Computed values

Mn2FePtNi4 in Cmmm, no. 65 was studied in WC (remark: doubtful: it includes the strain energy of another functional's geometry), where its mixing energy relative to Mn3PtNi4 and Fe3PtNi4 in the Cmmm structure equals 15.83 meV atom⁻¹.